Simulation summary

DFT-r2SCAN gives an O atom (bonded to 1 In, 1 Ga and 1 Zn; 3.85 Å from the defect) at interstitial H (charge +1; as a hydroxyl; nearest metals Ga at 2.3 Å, In at 2.5 Å, Ga at 2.5 Å, Zn at 2.6 Å and Ga at 2.7 Å) in amorphous phase of InGaZnO4 (270 K/ps quench) (remark: not checked against measurements; a learned potential made the glass; without the cell's charged background, about 0.2 eV higher per unit of positive charge; with the core hole its sign may differ) an initial-state contribution to the O 1s binding energy shift from the average over O atoms in the defect-free film of 0.23 eV and a ΔEB(O 1s, initial state) with respect to the same site in the defect-free cell of 0.19 eV.